Computed values

[r2SCAN on r2SCAN+rVV10 geometries] isolated slab with 7 metal-atom layers built from bulk ferroelectric Pca21 Hf0.5Zr0.5O2 in the (010) orientation, spontaneous polarization along c, Hf/Zr/Hf/Zr plane sequence, bare slab (remark: not checked against measurements): surface energy (mean of both faces) = 2.0 J/m2, energy relative to the bulk monoclinic (P21/c) phase = 522.0 meV per cation, magnitude of the difference between its faces' vacuum levels = 0.17 eV